Task: estimate the r²SCAN result for Ag3P11 (Cm) (at 600 K).
Answer: lattice thermal conductivity (a) 1.3 W/(m K), lattice thermal conductivity (b) 1.1 W/(m K) and lattice thermal conductivity (c) 0.93 W/(m K)

Task: estimate the r²SCAN result for Al₄Ga₂O₉ (P-3c1, #165) (absolute temperature 300 K).
Answer: lattice thermal conductivity (a) 15 W/(m K), lattice thermal conductivity (b) 15 W/(m K) and lattice thermal conductivity (c) 18 W/(m K)

Q: What does r2SCAN+rVV10 give for ordered CaTe₀.₈Se₀.₂ (Immm, #71) (absolute temperature 300 K)?
A: The lattice thermal conductivity (a) is 7.2 W/(m K), the lattice thermal conductivity (b) is 8.1 W/(m K) and the lattice thermal conductivity (c) is 5.7 W/(m K).

Task: estimate the r²SCAN result for ScAsO₃ (R3m, #160) (absolute temperature 600 K).
Answer: lattice thermal conductivity 5.5 W/(m K), isotopically pure lattice thermal conductivity 5.5 W/(m K), lattice thermal conductivity in 100 nm grains 3.6 W/(m K), lattice thermal diffusivity 2.1 mm²/s, isochoric heat capacity 2.64 MJ/(m³ K) and heat capacity weighted anharmonic linewidth percent of frequency 4.6

Task: estimate the r²SCAN result for copper(II) orthovanadate (Cu₃V₂O₈) (P2₁/c, #14) (absolute temperature 600 K).
Answer: lattice thermal conductivity (a) 3.6 W/(m K), lattice thermal conductivity (b) 3.9 W/(m K) and lattice thermal conductivity (c) 2.2 W/(m K)

Task: estimate the r²SCAN result for zinc tantalate (ZnTa₂O₆) (Imm2, #44) (absolute temperature 300 K).
Answer: lattice thermal conductivity (a) 5.2 W/(m K), lattice thermal conductivity (b) 5.3 W/(m K) and lattice thermal conductivity (c) 3.5 W/(m K)

Task: estimate the r²SCAN result for Cr₃InMn₂Se₈ (R-3m, #166) (absolute temperature 600 K).
Answer: lattice thermal conductivity 3.2 W/(m K), isotopically pure lattice thermal conductivity 3.2 W/(m K), lattice thermal conductivity in 100 nm grains 2.0 W/(m K), lattice thermal diffusivity 1.8 mm²/s, isochoric heat capacity 1.81 MJ/(m³ K) and heat capacity weighted anharmonic linewidth percent of frequency 2.1

Task: estimate the r²SCAN result for ScGdS₃ (Pnma, #62) (absolute temperature 300 K).
Answer: lattice thermal conductivity 2.1 W/(m K), isotopically pure lattice thermal conductivity 2.1 W/(m K), lattice thermal conductivity in 100 nm grains 1.6 W/(m K), lattice thermal diffusivity 1.2 mm²/s, isochoric heat capacity 1.76 MJ/(m³ K) and heat capacity weighted anharmonic linewidth percent of frequency 2.3

Task: estimate the r²SCAN result for MgP₂ (P4₃2₁2, #96) (absolute temperature 300 K).
Answer: lattice thermal conductivity (a) 12 W/(m K), lattice thermal conductivity (b) 12 W/(m K) and lattice thermal conductivity (c) 8.3 W/(m K)

Q: What does r2SCAN+rVV10 give for InGeS3 (P-31m) (at 600 K)?
A: The lattice thermal conductivity (a) is 3.4 W/(m K), the lattice thermal conductivity (b) is 3.4 W/(m K) and the lattice thermal conductivity (c) is 0.92 W/(m K).

Q: What does r²SCAN give for LaCuTeS (P21/c) (at 600 K)?
A: The lattice thermal conductivity (a) is 0.78 W/(m K), the lattice thermal conductivity (b) is 1.2 W/(m K) and the lattice thermal conductivity (c) is 0.83 W/(m K).

Q: What does r²SCAN give for Mg₁₄CuCaO₁₆ (Pmmm, #47) (absolute temperature 300 K)?
A: The lattice thermal conductivity (a) is 19 W/(m K), the lattice thermal conductivity (b) is 19 W/(m K) and the lattice thermal conductivity (c) is 17 W/(m K).

Q: What does r2SCAN+rVV10 give for ThCu₂Ba₂Se₅ (C2/m, #12) (absolute temperature 300 K)?
A: The lattice thermal conductivity (a) is 1.5 W/(m K), the lattice thermal conductivity (b) is 2.6 W/(m K) and the lattice thermal conductivity (c) is 1.5 W/(m K).

Q: What does r²SCAN give for CuYSe₂ (C2/m, #12) (absolute temperature 300 K)?
A: The lattice thermal conductivity (a) is 2.3 W/(m K), the lattice thermal conductivity (b) is 3.6 W/(m K) and the lattice thermal conductivity (c) is 2.0 W/(m K).

Task: estimate the r2SCAN+rVV10 result for K4CuAgAs2 (C2/m) (at 300 K).
Answer: lattice thermal conductivity (a) 1.4 W/(m K), lattice thermal conductivity (b) 1.4 W/(m K) and lattice thermal conductivity (c) 1.5 W/(m K)

Task: estimate the r²SCAN result for CrIn₂TeO₈ (Cmmm, #65) (absolute temperature 300 K).
Answer: lattice thermal conductivity (a) 22 W/(m K), lattice thermal conductivity (b) 12 W/(m K) and lattice thermal conductivity (c) 22 W/(m K)

Task: estimate the r2SCAN+U result for YBiNi2O6 (R3) (at 600 K).
Answer: lattice thermal conductivity 3.9 W/(m K), isotopically pure lattice thermal conductivity 3.9 W/(m K), lattice thermal conductivity in 100 nm grains 2.8 W/(m K), lattice thermal diffusivity 1.2 mm²/s, isochoric heat capacity 3.26 MJ/(m³ K) and heat capacity weighted anharmonic linewidth percent of frequency 3.9

Task: estimate the r2SCAN+rVV10 result for CaSr₂Se₃ (Immm, #71) (absolute temperature 300 K).
Answer: lattice thermal conductivity (a) 9.4 W/(m K), lattice thermal conductivity (b) 9.9 W/(m K) and lattice thermal conductivity (c) 8.4 W/(m K)

Q: What does r²SCAN give for TaBa₃NaO₆ (R-3c, #167) (absolute temperature 600 K)?
A: The lattice thermal conductivity (a) is 1.9 W/(m K), the lattice thermal conductivity (b) is 1.9 W/(m K) and the lattice thermal conductivity (c) is 2.0 W/(m K).

Task: estimate the r²SCAN result for MnZn₃Se₄ (I-42m, #121) (absolute temperature 300 K).
Answer: lattice thermal conductivity (a) 13 W/(m K), lattice thermal conductivity (b) 13 W/(m K) and lattice thermal conductivity (c) 13 W/(m K)

Task: estimate the r²SCAN result for magnesium hexafluorotitanate (MgTiF₆) (R-3, #148) (absolute temperature 600 K).
Answer: lattice thermal conductivity 2.3 W/(m K), isotopically pure lattice thermal conductivity 2.3 W/(m K), lattice thermal conductivity in 100 nm grains 2.2 W/(m K), lattice thermal diffusivity 0.78 mm²/s, isochoric heat capacity 2.95 MJ/(m³ K) and heat capacity weighted anharmonic linewidth percent of frequency 7.5

Q: What does r²SCAN give for Ga₆Ca₅O₁₄ (Cmc2₁, #36) (absolute temperature 600 K)?
A: The lattice thermal conductivity is 1.6 W/(m K), the isotopically pure lattice thermal conductivity is 1.6 W/(m K), the lattice thermal conductivity in 100 nm grains is 1.5 W/(m K), the lattice thermal diffusivity is 0.55 mm²/s, the isochoric heat capacity is 2.83 MJ/(m³ K) and the heat capacity weighted anharmonic linewidth percent of frequency is 6.6.

Q: What does r²SCAN give for BaAl4O7 (C2/c) (at 600 K)?
A: The lattice thermal conductivity is 3.8 W/(m K), the isotopically pure lattice thermal conductivity is 3.9 W/(m K), the lattice thermal conductivity in 100 nm grains is 3.1 W/(m K), the lattice thermal diffusivity is 1.5 mm²/s, the isochoric heat capacity is 2.65 MJ/(m³ K) and the heat capacity weighted anharmonic linewidth percent of frequency is 2.6.

Task: estimate the r2SCAN+U+rVV10 result for NiRb₂Cl₆ (Fm-3m, #225) (absolute temperature 300 K).
Answer: lattice thermal conductivity 1.2 W/(m K), isotopically pure lattice thermal conductivity 1.2 W/(m K), lattice thermal conductivity in 100 nm grains 1.0 W/(m K), lattice thermal diffusivity 0.76 mm²/s, isochoric heat capacity 1.55 MJ/(m³ K) and heat capacity weighted anharmonic linewidth percent of frequency 4.1